Computed values

Crystal & Space group & System & Theory & Remark & Result \\
\hline
Sn$_2$IrRhBa & I-4m2 & strontium on the barium site, 1 in 5 & r²SCAN+D3(BJ)-ATM & - & density of states within about 0.4 eV of the Fermi level 0.406 states/eV per atom \\
Ba2Ag4SnGe3 & P-4m2 & neutral Ag vacancy (site 2 of 3), 40-atom cell & rVV10 & - & density of states within about 0.4 eV of the Fermi level 0.530 states/eV per atom \\
Nb1 Te4 W1 & P$\bar{3}$m1 & Ta dopant on a W site (TaW), 1 out of 6 & HSE06 & - & density of states within about 0.4 eV of the Fermi level 0.460 states/eV per atom \\
Nb2WCN2 & P-6m2 & neutral C vacancy, 24-atom cell & LDA & - & density of states within about 0.4 eV of the Fermi level 0.397 states/eV per atom \\
GaIn$_4$Mg$_2$ & P1 & silicon on the indium site (site 8 of 8), 1 in 16 & LDA & - & density of states within about 0.4 eV of the Fermi level 0.411 states/eV per atom \\
Ba2Mg17 & R-3m & neutral Mg vacancy (10-fold site), 38-atom cell & mBEEF & - & density of states within about 0.4 eV of the Fermi level 0.516 states/eV per atom \\
Nb$_3$TaHf$_2$N$_6$ & P3m1 & - & HSE06 & - & density of states within about 0.4 eV of the Fermi level 0.180 states/eV per atom \\
Ni3Au3Te8 & R-3m & - & optB86b-vdW & - & density of states within about 0.4 eV of the Fermi level 0.642 states/eV per atom \\
GaZnHf$_4$ & P4/mcc & - & r2SCAN & - & density of states within about 0.4 eV of the Fermi level 0.986 states/eV per atom \\
TiNb & I4/mmm & neutral Nb-on-Ti antisite (next to 6 Nb and 8 Ti), 32-atom cell & r2SCAN & - & density of states within about 0.4 eV of the Fermi level 1.563 states/eV per atom \\
Ni$_4$Mg$_3$P$_4$ & C2/m & neutral nickel antisite on the magnesium site (6-fold site), 33-atom cell & SOGGA & - & density of states within about 0.4 eV of the Fermi level 0.439 states/eV per atom \\
Pd$_4$Sr$_2$As$_3$ & I-4m2 & gold on the palladium site (3-fold site), 1 in 20 & r²SCAN-L & - & density of states within about 0.4 eV of the Fermi level 0.400 states/eV per atom \\
WSi2C3 & P3m1 & neutral H interstitial, 24-atom cell & LDA & - & density of states within about 0.4 eV of the Fermi level 0.293 states/eV per atom \\
Al$_2$Ti$_8$C$_3$N$_3$ & P3m1 & - & r²SCAN+D3(BJ)-ATM & - & density of states within about 0.4 eV of the Fermi level 0.404 states/eV per atom \\
AlIr$_3$V$_2$ & P4/mmm & gallium on the aluminum site, 1 in 4 & MS-PBEl & - & density of states within about 0.4 eV of the Fermi level 0.745 states/eV per atom \\
Ir$_3$RuLa$_2$ & P6$_3$/mmc & indium on the iridium site, 16.7% In & PBEsol & - & density of states within about 0.4 eV of the Fermi level 0.795 states/eV per atom \\
Cu$_2$Co$_2$MoTi$_3$ & P4mm & - & r2SCAN & - & density of states within about 0.4 eV of the Fermi level 0.673 states/eV per atom \\
ordered TiTa$_{2.5}$Nb$_{0.5}$ & I4/mmm & neutral tantalum antisite on the niobium site, 32-atom cell & r2SCAN & - & density of states within about 0.4 eV of the Fermi level 1.438 states/eV per atom \\
In$_2$Hf$_4$BN & P-3m1 & carbon on the boron site, 1 in 4 & r2SCAN & - & density of states within about 0.4 eV of the Fermi level 0.333 states/eV per atom \\
AlGaIr$_2$Ca$_2$ & C2/c & - & LDA & - & density of states within about 0.4 eV of the Fermi level 0.411 states/eV per atom \\
MoTa$_7$ & Cmmm & hafnium on the tantalum site (next to 8 Ta), 14.3% Hf & r²SCAN+SOC & - & density of states within about 0.4 eV of the Fermi level 1.163 states/eV per atom \\
CrVB$_2$ & Amm2 & titanium on the vanadium site, 1 in 7 & HSE06 & - & density of states within about 0.4 eV of the Fermi level 0.333 states/eV per atom \\
CrNbP & P31m & - & v2-sregTM & - & density of states within about 0.4 eV of the Fermi level 0.763 states/eV per atom; largest spin moment on one atom 0.002 μB \\
Ag$_9$Ca$_2$Sr & C2/m & neutral calcium antisite on the silver site (site 1 of 3), 36-atom cell & HSE06 & - & density of states within about 0.4 eV of the Fermi level 0.370 states/eV per atom \\
Ta$_2$ZrC$_3$ & C2/c & - & HSE06 & - & density of states within about 0.4 eV of the Fermi level 0.235 states/eV per atom \\
ScMnFe4 & F-43m & - & SCAN+rVV10 & - & density of states within about 0.4 eV of the Fermi level 1.046 states/eV per atom; spin polarisation near the Fermi level -30.20 %; largest spin moment on one atom 3.690 μB \\
NiFe$_5$B$_6$ & Amm2 & neutral iron vacancy (site 1 of 3), 36-atom cell & BEEF-vdW & - & density of states within about 0.4 eV of the Fermi level 0.624 states/eV per atom; spin polarisation near the Fermi level -34.41 %; net spin moment of the cell 11.66 μB; largest spin moment on one atom 1.223 μB \\
BiSc$_4$S$_2$ & P2$_1$/m & lead on the bismuth site, 1 in 4 & mBEEF & - & density of states within about 0.4 eV of the Fermi level 0.561 states/eV per atom \\
AlGa$_4$BN$_4$Sb$_2$ & Cm & - & PBEsol & - & density of states within about 0.4 eV of the Fermi level 0.227 states/eV per atom \\
PdTiGe & P-62m & antimony on the palladium site, 11.1% Sb & HSE06 & - & density of states within about 0.4 eV of the Fermi level 0.447 states/eV per atom \\
Ga$_3$InAs$_3$Sb & R3m & tin on the gallium site (site 1 of 3), 1 in 12 & PBEsol & - & density of states within about 0.4 eV of the Fermi level 0.173 states/eV per atom \\
Ag$_7$MgAu$_4$Pt$_4$ & R3m & - & BEEF-vdW & doubtful & density of states within about 0.4 eV of the Fermi level 0.398 states/eV per atom \\